ZrCuSiAs (space group P4/nmm, #129), neutral copper vacancy (V_Cu), 32-atom cell, from the pure elements; SevenNet-0 (machine-learned potential); defect formation energy: 0.03 eV